DFT results

Crystal	Space group	Functional	Re(ε) at 633 nm	Im(ε) at 633 nm
IrAsO4	I41md, no. 109	r²SCAN	6.2	4.0
Sc3AuAl3Ge2	P-62m, no. 189	r²SCAN	7.5	20
Sr6P3O2	I4/mmm, no. 139	r2SCAN+rVV10	4.3	0.85
SrZnIn3	Cmcm, no. 63	r²SCAN	-2.7	24